Simulation summary

| compound | space group | method | longitudinal modulus, as AMSET was given it [GPa] |
|---|---|---|---|
| magnesium cadmium selenide MgCd₃Se₄ | I-42m | strained cells' stresses (r2SCAN+rVV10) | 73 |
| K2PtO2 | Immm | strained cells' stresses (r2SCAN+rVV10) | 93 |
| chalcopyrite CuBS₂ | - | strained cells' stresses (r2SCAN) | 216 |
| Cu2InAlSeS3 | P1 | strained cells' stresses (r2SCAN) | 117 |